Formula	Case	Functional	Remark	Bond distance of the new Ru-H bond in the final state [Å]
hydroxylated monoclinic ZrO2(-111), with 4.5 bridging OH per nm², carrying the product of Ru(acac)2(CO)2 → Ru(acac)(CO)2* + acac*	reaction Ru(acac)(CO)2* + H2 → RuH(CO)2* + Hacac, 1.33 nm² cell	r²SCAN+rVV10	the precursor's own reaction is doubtful	1.65